First-principles data

We ran B2GP-PLYP-D3(BJ)//ωB97X-D3(BJ) on the gas-phase dissociative ionization e⁻ + AsOCl → AsCl + O⁺ + 2 e⁻ (remark: not checked against measurements) and found that its thermochemical threshold E$_{th}$(0 K) is 18.84 eV. We ran rev-vdW-DF2 on SiI2 adsorbed on Si-terminated PtSi(011) (axes b < a < c) and found that its ΔE$_{ZPE}$,ads is 0.03 eV, its net atoms-in-molecules (AIM) charge of the adsorbate is 0.12 e, its ΔΦ$_{ads}$ at an area of 1.58 nm² per adsorbate is 0.16 eV and its highest adsorbate normal-mode frequency (harmonic approximation) is 330 1/cm. When scission of surface-bound SiI$_2$CH$_3$ into surface-bound CH$_3$ and SiI$_2$ on Mo(110) is calculated with harmonic transition-state theory on RPBE//rev-vdW-DF2 (remark: a reactant or product has no intact minimum; further bonds break past the saddle), the decadic logarithm of the forward rate coefficient in s⁻¹ at 200 °C is -0.3, the decadic logarithm of the forward rate coefficient in s⁻¹ at 300 °C is 1.9 and the decadic logarithm of the forward rate coefficient in s⁻¹ at 400 °C is 3.4. When the surface reaction Mo(HCl)(NH$_2$)Cl$_2$(ads) → Mo(NH$_2$)Cl$_2$(ads) + HCl(ads) on Mo/N-terminated β-Mo$_2$N(001) is calculated with RPBE//rev-vdW-DF2 (remark: this method puts whole depositions too far uphill), the ΔE$_{rxn}$ (species adsorbed separately) is 0.17 eV.